the reaction Pt(acac)2* → Pt(acac)* + acac* on Si-terminated PtSi(011) (axes b < a < c) (acac: acetylacetonate) was studied in rev-vdW-DF2 (remark: DFT didn't follow the whole path), where its Pt-O distance in the transition state (breaking bond) equals 2.01 Å, its magnitude of the transition state's imaginary frequency (rigid slab) equals 129 cm-1, its net Bader charge on the adsorbate in the transition state equals -0.39 e and its zero-point correction to the forward barrier equals -0.03 eV.